First-principles data

amorphous InGaZnO4 cooled from the melt at 270 K/ps, O atom (bonded to 2 In and 1 Ga; 3.71 Å from the defect) at interstitial H (charge +1; as a hydroxyl; nearest metals Zn at 2.2 Å, Ga at 2.4 Å, Zn at 2.6 Å, Zn at 2.7 Å and In at 2.7 Å) | r²SCAN (remark: such values missed their lab check; a learned potential made the glass) | quadrupole coupling C_Q of ¹⁷O 4.77 MHz | field-gradient asymmetry η 0.50